Simulation summary

Q: What does a learned potential, on a structure that it relaxed and DFT didn't give for Heusler InCu2Sc (partner: Al(001), face: (1 0 0))?
A: The work of adhesion to Al(001) from a machine-learning potential (structure relaxed with the potential, not with DFT) is 2.82 J m-2 and the ratio of work of adhesion to work of cohesion for the interface with Al(001) (relaxed and evaluated with a machine-learning interatomic potential, without DFT relaxation) is 1.201.

Q: What does a learned potential, on a structure that it relaxed and DFT didn't give for Sc5In2Si [I4/mcm] (partner: Al(001), face: (0 0 1))?
A: The work of adhesion to Al(001) from a machine-learning potential (structure relaxed with the potential, not with DFT) is 2.33 J m-2 and the ratio of work of adhesion to work of cohesion for the interface with Al(001) (relaxed and evaluated with a machine-learning interatomic potential, without DFT relaxation) is 0.994.